Simulation summary

Ta$_{2}$WMoN$_{4}$ (Amm2); DFT (LDA); DOS within ~0.2 eV of E$_{F}$ 0.404 states/eV per atom
ZrTiTe4 (C2/m), +2.4% uniaxial strain along [100]; DFT (LDA); DOS within ~0.2 eV of E$_{F}$ 0.389 states/eV per atom; total energy per atom referenced to zero strain 2.012 meV atom⁻¹; uniaxial stress σ (positive in tension) 0.865 GPa
Tl$_{4}$As$_{3}$Bi (P-43m); DFT (LDA); DOS within ~0.2 eV of E$_{F}$ 0.135 states/eV per atom; polycrystalline shear modulus in the Voigt-Reuss-Hill approximation 15.51 GPa; E$_{VRH}$ 41.86 GPa; elastic tensor component C$_{11}$ 60.45 GPa; elastic tensor component C$_{12}$ 39.46 GPa; elastic tensor component C$_{44}$ 20.15 GPa
ScZn$_{2}$Al$_{3}$ (P6/mmm); r2SCAN-L; DOS within ~0.2 eV of E$_{F}$ 0.469 states/eV per atom